First-principles data

Compound; Symmetry; Case; Functional; Remark; Heat of formation [eV/atom]
Mg4Ca4SiGe3; I4mm; -; MS0; doubtful: it includes the strain energy of another functional's geometry; -0.50
Ba2ZnO3; C2/c; -; PBEsol; -; -2.30
MgLa2Cu2; P4/mbm; -; HSE06; doubtful: it includes the strain energy of another functional's geometry; -0.21
Al2RbKAs2O; P-1; -; mBEEF; doubtful: it includes the strain energy of another functional's geometry; -1.33
ordered GaTe0.5Se0.5; P3m1; sheet, 1 layer thick; r2SCAN+D3(BJ); -; -0.46
In4Au3Sb2; Immm; -; PBEsol; -; -0.15
Ag2Ga2SO3; C2; -; optPBE-vdW; doubtful: it includes the strain energy of another functional's geometry; -1.12
Ga3RuCa2; P63/mmc; -; HSE06; doubtful: it includes the strain energy of another functional's geometry; -0.49
Nb5MnGe2; P-4m2; -; PET-OMat-S (machine-learned potential); -; -0.22
ZnFe4Hf5; P4/mmm; -; PBEsol; -; -0.31
BaSrZn4AlSn3; I212121; -; r2SCAN+SOC; doubtful: it includes the strain energy of another functional's geometry; -0.40
PtSnS3Se; Cm; -; rVV10; -; -0.45